{"compound": "Cu7 Zn1", "space_group": "Fm-3m", "system": "neutral Cu vacancy defect (next to 10 Cu and 2 Zn), supercell size: 32 atoms", "method": "DFT-PBEsol", "D(E) averaged from about 0.4 eV below to about 0.4 eV above E_F [states/eV per atom]": 0.304}
{"compound": "Al5 Ir1 Ni1 Ru3", "space_group": "P4mm", "system": "Cu-for-Ni substitution, 1/4 substitution", "method": "DFT-PBEsol", "D(E) averaged from about 0.4 eV below to about 0.4 eV above E_F [states/eV per atom]": 0.476}
{"compound": "C1 Fe1 Y2 Zn1", "space_group": "P4/mmm", "method": "DFT (LDA)", "D(E) averaged from about 0.4 eV below to about 0.4 eV above E_F [states/eV per atom]": 0.516}
{"compound": "Ba1 Ca1 Sn2 Zn2", "space_group": "P-3m1", "method": "hybrid DFT (HSE06)", "D(E) averaged from about 0.4 eV below to about 0.4 eV above E_F [states/eV per atom]": 0.139}
{"compound": "Al2 Co1 Ni3", "space_group": "P4mm", "method": "DFT (r2SCAN)", "D(E) averaged from about 0.4 eV below to about 0.4 eV above E_F [states/eV per atom]": 0.607, "degree of spin polarisation around E_F [%]": -17.02, "highest spin moment of any atom [μB]": 1.641}
{"compound": "L12 Pt3Sn", "space_group": "Pm-3m", "system": "Zn-for-Sn substitution, 25% Zn substitution", "method": "WC+SOC", "D(E) averaged from about 0.4 eV below to about 0.4 eV above E_F [states/eV per atom]": 0.480}
{"compound": "C1 N1 O2 Sc4", "space_group": "I4/mmm", "system": "Y-for-Sc substitution (next to 1 C, 1 N and 4 O), 1/16 substitution", "method": "DFT-PBEsol", "D(E) averaged from about 0.4 eV below to about 0.4 eV above E_F [states/eV per atom]": 0.200}
{"compound": "Hf2CuGa", "space_group": "Fm-3m", "method": "DFT (r2SCAN)", "D(E) averaged from about 0.4 eV below to about 0.4 eV above E_F [states/eV per atom]": 0.448}
{"compound": "Co2 Fe4 Ti7", "space_group": "C2/m", "method": "vdW-DF2", "D(E) averaged from about 0.4 eV below to about 0.4 eV above E_F [states/eV per atom]": 1.298, "degree of spin polarisation around E_F [%]": -9.83, "highest spin moment of any atom [μB]": 0.795}
{"compound": "Zr2Fe3Ni", "space_group": "P63/mmc", "system": "neutral Fe vacancy, 36-atom cell", "method": "DFT (r2SCAN)", "remark": "doubtful", "D(E) averaged from about 0.4 eV below to about 0.4 eV above E_F [states/eV per atom]": 0.890, "degree of spin polarisation around E_F [%]": -2.45, "total spin moment m_s of the cell [μB]": 10.35, "highest spin moment of any atom [μB]": 2.609}
{"compound": "Ca1 Ge1 Zn1", "space_group": "P6_3/mmc", "system": "neutral Ca vacancy defect, supercell size: 24 atoms", "method": "DFT-PBEsol", "D(E) averaged from about 0.4 eV below to about 0.4 eV above E_F [states/eV per atom]": 0.375}
{"compound": "6R-TaSe2", "space_group": "R3m", "system": "Pb-for-Ta substitution (site 2 of 2), 1/8 substitution", "method": "DFT (r2SCAN)", "D(E) averaged from about 0.4 eV below to about 0.4 eV above E_F [states/eV per atom]": 0.472}